According to r2SCAN, Mn substituting for Si at the (110) twin boundary in MnP-type NiSi (1.47 solute atoms per nm²) (remark: not checked against measurements) has a segregation energy relative to the equivalent site in bulk NiSi (negative if bound), most stable site of -0.71 eV.